{"compound": "sapphire (Al2O3)", "system": "pair made of Y on the Al site and Ge on the Al site, charge 0, spin 1/2, about C3 symmetry, nucleus: O with 4 Al at 1.86 to 2.00 Å, 4.73 Å from the atom with the most spin, mean of 3 alike", "method": "DFT-HSE06", "remark": "this charge is never the stable one", "isotropic hyperfine interaction with the oxygen-17 nucleus [MHz]": -4.07, "¹⁷O dipolar hyperfine coupling T (A∥ = a_iso + 2T) [MHz]": -0.59, "¹⁷O quadrupole coupling constant [MHz]": 2.53, "EFG asymmetry parameter η": 0.39, "Voronoi spin population of the atom [electrons]": 0.004, "l = 1 component of the spin population in the atom's PAW sphere [electrons]": 0.002}